With HISS, we obtain for trigonal Sc$_2$ZrTiIn$_2$ (No. 164) (remark: doubtful: the reference from which the result counts may be unsound) a ScZrIn–ScTiIn mixing energy (P63/mmc endmembers as reference) of -34.67 meV/atom.